B_Si substituent at a Si dangling-bond site with three N back-bonds near the Si3N4/polar-Al0.25Ga0.75N interfaces, 5.1 Å into the amorphous Si3N4 from interface 2, the N face, (000-1), of Al0.25Ga0.75N against Si3N4
functional: HISS
remark: one site in one model; not checked against measurements
passivation reaction energy (negative if exothermic) exchanging atoms with α-rhombohedral B and Si (Fermi level at mid-gap of Al0.25Ga0.75N): -1.43 eV

B_Si substitution at a Si dangling-bond site with two N and one O neighbours, near the Si2N2O/Si(001) interface, 3.5 Å into the amorphous Si2N2O from interface 1
functional: HISS
remark: one site in one model; not checked against measurements
passivation reaction energy (negative if exothermic) exchanging atoms with α-rhombohedral B and Si (Fermi level at mid-gap of Si): -0.96 eV